Task: estimate the r2SCAN meta-GGA result for the F_{O} defect in a-Al₀.₄₂₈₆N₀.₁₄₂₉O₀.₄₂₈₆ (mean over sites, Fermi level at the valence band's top, against F2 molecules and O2 molecules) (remark: the same calculation in HSE06 failed its lab check in oxides; a learned potential made the glass).
Answer: formation energy of the +1 charge state -1.45 eV, formation energy of the 0 charge state 2.14 eV and formation energy of the -1 charge state 4.96 eV

Task: estimate the r2SCAN meta-GGA result for the N_{O} defect in a-Y₀.₄O₀.₆ (mean over sites, Fermi level at the valence band's top, against N2 molecules and O2 molecules) (remark: the same calculation in HSE06 failed its lab check; a learned potential made the glass).
Answer: formation energy of the +1 charge state 4.17 eV, formation energy of the 0 charge state 5.53 eV and formation energy of the -1 charge state 6.93 eV

Task: estimate the r2SCAN meta-GGA result for the Mn_{La} defect in a-La₀.₄O₀.₆ (mean over sites, Fermi level at the valence band's top, against δ-Mn and double hcp La) (remark: the same calculation in HSE06 failed its lab check; a learned potential made the glass).
Answer: formation energy of the +2 charge state 2.29 eV, formation energy of the +1 charge state 2.78 eV, formation energy of the 0 charge state 4.06 eV and formation energy of the -1 charge state 6.31 eV

Q: What does r2SCAN meta-GGA give for the C_{O} defect in a-In₀.₄O₀.₆ (mean over sites, Fermi level at the valence band's top, against graphite and O2 molecules) (remark: the same calculation in HSE06 failed its lab check; a learned potential made the glass; only 3 of 6 sites gave a value)?
A: The formation energy of the 0 charge state is 6.61 eV.

Q: What does r2SCAN meta-GGA give for the Ge_{Nb} defect in a-Nb₀.₂₈₅₇O₀.₇₁₄₃ (mean over sites, Fermi level at the valence band's top, against Ge and bcc Nb) (remark: the same calculation in HSE06 failed its lab check; a learned potential made the glass)?
A: The formation energy of the 0 charge state is 6.11 eV, the formation energy of the -1 charge state is 6.47 eV, the formation energy of the -2 charge state is 9.64 eV and the formation energy of the -3 charge state is 12.67 eV.

Q: What does HSE06 hybrid DFT give for the Hᵢ defect in a-Sc₀.₄O₀.₆ (mean over sites, Fermi level at the valence band's top, against H2 molecules) (remark: this method failed its lab check; a learned potential made the glass)?
A: The formation energy of the +1 charge state is -3.27 eV, the formation energy of the 0 charge state is 1.74 eV and the formation energy of the -1 charge state is 4.25 eV.

Task: estimate the r2SCAN meta-GGA result for the Hf_{Si} defect in a-Si₀.₃₃₃₃O₀.₆₆₆₇ (mean over sites, Fermi level at the valence band's top, against hcp Hf and Si) (remark: the same calculation in HSE06 failed its lab check; a learned potential made the glass).
Answer: formation energy of the 0 charge state -0.85 eV and formation energy of the -1 charge state 5.59 eV

Q: What does HSE06 hybrid DFT give for interstitial Cl in amorphous Ga2O3 (mean over sites, Fermi level at the valence band's top, against Cl2 molecules) (remark: this method failed its lab check; a learned potential made the glass)?
A: The formation energy of the +1 charge state is 0.12 eV, the formation energy of the 0 charge state is 2.14 eV and the formation energy of the -1 charge state is 3.41 eV.

Q: What does HSE06 hybrid DFT give for the Hᵢ defect in a-Al₀.₂₅Hf₀.₁₂₅O₀.₆₂₅ (mean over sites, Fermi level at the valence band's top, against H2 molecules) (remark: this method failed its lab check; a learned potential made the glass; the carrier often lies away from the defect)?
A: The formation energy of the 0 charge state is 1.93 eV.

Q: What does r2SCAN meta-GGA give for the Mo_{Al} defect in a-Al₀.₅N₀.₅ (mean over sites, Fermi level at the valence band's top, against bcc Mo and fcc Al) (remark: the same calculation in HSE06 failed its lab check in oxides; a learned potential made the glass)?
A: The formation energy of the +3 charge state is 1.89 eV, the formation energy of the +2 charge state is 1.74 eV, the formation energy of the +1 charge state is 2.38 eV, the formation energy of the 0 charge state is 3.95 eV and the formation energy of the -1 charge state is 6.17 eV.

Q: What does r2SCAN meta-GGA give for the Eu_{Al} defect in a-Al₀.₄O₀.₆ (mean over sites, Fermi level at the valence band's top, against distorted bcc Eu and fcc Al) (remark: the same calculation in HSE06 failed its lab check; a learned potential made the glass)?
A: The formation energy of the +1 charge state is 1.11 eV, the formation energy of the 0 charge state is 1.12 eV and the formation energy of the -1 charge state is 3.95 eV.

Task: estimate the r2SCAN meta-GGA result for the Sb_{Si} defect in a-Si₀.₃₆₃₆N₀.₁₈₁₈O₀.₄₅₄₅ (mean over sites, Fermi level at the valence band's top, against rhombohedral Sb and Si) (remark: the same calculation in HSE06 failed its lab check in oxides; a learned potential made the glass).
Answer: formation energy of the +1 charge state 5.36 eV, formation energy of the 0 charge state 6.05 eV and formation energy of the -1 charge state 7.33 eV

Q: What does r2SCAN meta-GGA give for the Si_{Hf} defect in a-Hf₀.₃₃₃₃O₀.₆₆₆₇ (mean over sites, Fermi level at the valence band's top, against Si and hcp Hf) (remark: the same calculation in HSE06 failed its lab check; a learned potential made the glass)?
A: The formation energy of the +1 charge state is 3.15 eV, the formation energy of the 0 charge state is 3.45 eV, the formation energy of the -1 charge state is 7.60 eV and the formation energy of the -2 charge state is 11.25 eV.

Task: estimate the r2SCAN meta-GGA result for the Y_{Sn} defect in a-Zn₀.₂Sn₀.₂O₀.₆ (mean over sites, Fermi level at the valence band's top, against hcp Y and grey Sn) (remark: the same calculation in HSE06 failed its lab check; a learned potential made the glass).
Answer: formation energy of the 0 charge state -3.22 eV and formation energy of the -1 charge state -3.02 eV

Q: What does r2SCAN meta-GGA give for the Ge_{Ti} defect in a-Sr₀.₂Ti₀.₂O₀.₆ (mean over sites, Fermi level at the valence band's top, against Ge and ω-Ti) (remark: the same calculation in HSE06 failed its lab check; a learned potential made the glass)?
A: The formation energy of the +1 charge state is 4.34 eV, the formation energy of the 0 charge state is 4.55 eV, the formation energy of the -1 charge state is 8.00 eV and the formation energy of the -2 charge state is 10.88 eV.

Q: What does r2SCAN meta-GGA give for the Ruᵢ defect in a-Zr₀.₃₃₃₃O₀.₆₆₆₇ (mean over sites, Fermi level at the valence band's top, against hcp Ru) (remark: the same calculation in HSE06 failed its lab check; a learned potential made the glass)?
A: The formation energy of the +4 charge state is -4.03 eV, the formation energy of the +3 charge state is -3.04 eV, the formation energy of the +2 charge state is -1.49 eV, the formation energy of the +1 charge state is 1.10 eV and the formation energy of the 0 charge state is 3.73 eV.

Q: What does r2SCAN meta-GGA give for the In_{Ge} defect in a-Ge₀.₃₃₃₃O₀.₆₆₆₇ (mean over sites, Fermi level at the valence band's top, against tetragonal In and Ge) (remark: the same calculation in HSE06 failed its lab check; a learned potential made the glass; only 2 of 6 sites gave a value)?
A: The formation energy of the -2 charge state is 8.81 eV.

Task: estimate the r2SCAN meta-GGA result for the W_{Hf} defect in a-Hf₀.₁₆₆₇Si₀.₁₆₆₇O₀.₆₆₆₇ (mean over sites, Fermi level at the valence band's top, against bcc W and hcp Hf) (remark: the same calculation in HSE06 failed its lab check; a learned potential made the glass).
Answer: formation energy of the +2 charge state 1.22 eV, formation energy of the +1 charge state 3.27 eV, formation energy of the 0 charge state 6.21 eV and formation energy of the -1 charge state 10.06 eV

Task: estimate the r2SCAN meta-GGA result for C on Si's site in amorphous Si2N2O (mean over sites, Fermi level at the valence band's top, against graphite and Si) (remark: the same calculation in HSE06 failed its lab check in oxides; a learned potential made the glass).
Answer: formation energy of the +1 charge state 5.39 eV, formation energy of the 0 charge state 5.48 eV, formation energy of the -1 charge state 8.22 eV and formation energy of the -2 charge state 10.28 eV

Q: What does r2SCAN meta-GGA give for the Cuᵢ defect in a-Hf₀.₁₈₁₈Si₀.₁₈₁₈N₀.₁₈₁₈O₀.₄₅₄₅ (mean over sites, Fermi level at the valence band's top, against fcc Cu) (remark: the same calculation in HSE06 failed its lab check in oxides; a learned potential made the glass)?
A: The formation energy of the +3 charge state is -0.75 eV, the formation energy of the +2 charge state is -0.80 eV, the formation energy of the +1 charge state is -0.42 eV, the formation energy of the 0 charge state is 2.27 eV and the formation energy of the -1 charge state is 4.72 eV.

Task: estimate the r2SCAN meta-GGA result for the I_{N} defect in a-Si–N (42.9 at.% Si and 57.1 at.% N) (mean over sites, Fermi level at the valence band's top, against solid I2 and N2 molecules) (remark: the same calculation in HSE06 failed its lab check in oxides; a learned potential made the glass; a lower structure may be missing).
Answer: formation energy of the +2 charge state 4.84 eV, formation energy of the +1 charge state 5.86 eV, formation energy of the 0 charge state 6.50 eV and formation energy of the -1 charge state 8.61 eV

Task: estimate the r2SCAN meta-GGA result for the Fᵢ defect in a-Al₀.₂₈₅₇Mg₀.₁₄₂₉O₀.₅₇₁₄ (mean over sites, Fermi level at the valence band's top, against F2 molecules) (remark: the same calculation in HSE06 failed its lab check; a learned potential made the glass).
Answer: formation energy of the 0 charge state -1.28 eV and formation energy of the -1 charge state -1.15 eV

Q: What does r2SCAN meta-GGA give for the Liᵢ defect in a-La₀.₂Al₀.₂O₀.₆ (mean over sites, Fermi level at the valence band's top, against bcc Li) (remark: the same calculation in HSE06 failed its lab check; a learned potential made the glass)?
A: The formation energy of the +1 charge state is -3.37 eV and the formation energy of the 0 charge state is 0.47 eV.

Q: What does r2SCAN meta-GGA give for the Co_{Al} defect in a-Zr₀.₁₈₁₈Al₀.₁₈₁₈O₀.₆₃₆₄ (mean over sites, Fermi level at the valence band's top, against fcc Co and fcc Al) (remark: the same calculation in HSE06 failed its lab check; a learned potential made the glass)?
A: The formation energy of the +1 charge state is 4.74 eV, the formation energy of the 0 charge state is 5.51 eV, the formation energy of the -1 charge state is 7.50 eV and the formation energy of the -2 charge state is 11.19 eV.

Q: What does r2SCAN meta-GGA give for the Co_{Al} defect in a-Al₀.₂₅Si₀.₁₂₅O₀.₆₂₅ (mean over sites, Fermi level at the valence band's top, against fcc Co and fcc Al) (remark: the same calculation in HSE06 failed its lab check; a learned potential made the glass)?
A: The formation energy of the +1 charge state is 5.48 eV, the formation energy of the 0 charge state is 5.62 eV, the formation energy of the -1 charge state is 7.77 eV and the formation energy of the -2 charge state is 12.62 eV.

Q: What does r2SCAN meta-GGA give for the Ce_{Si} defect in a-Na₀.₂₂₂₂Si₀.₂₂₂₂O₀.₅₅₅₆ (mean over sites, Fermi level at the valence band's top, against fcc Ce and Si) (remark: the same calculation in HSE06 failed its lab check; a learned potential made the glass)?
A: The formation energy of the +1 charge state is -0.33 eV and the formation energy of the 0 charge state is -0.48 eV.

Task: estimate the r2SCAN meta-GGA result for the C_{Ti} defect in a-Ti₀.₃₃₃₃O₀.₆₆₆₇ (mean over sites, Fermi level at the valence band's top, against graphite and ω-Ti) (remark: the same calculation in HSE06 failed its lab check; a learned potential made the glass).
Answer: formation energy of the +1 charge state 5.81 eV, formation energy of the 0 charge state 6.27 eV, formation energy of the -1 charge state 9.09 eV and formation energy of the -2 charge state 12.10 eV

Task: estimate the r2SCAN meta-GGA result for the C_{Zn} defect in a-In₀.₁₄₂₉Ga₀.₁₄₂₉Zn₀.₁₄₂₉O₀.₅₇₁₄ (mean over sites, Fermi level at the valence band's top, against graphite and hcp Zn) (remark: the same calculation in HSE06 failed its lab check; a learned potential made the glass).
Answer: formation energy of the +2 charge state -1.09 eV and formation energy of the 0 charge state 3.26 eV

Q: What does r2SCAN meta-GGA give for the W_{Sn} defect in a-Sn₀.₃₃₃₃O₀.₆₆₆₇ (mean over sites, Fermi level at the valence band's top, against bcc W and grey Sn) (remark: the same calculation in HSE06 failed its lab check; a learned potential made the glass; only 1 of 6 sites gave a value)?
A: The formation energy of the 0 charge state is -1.23 eV.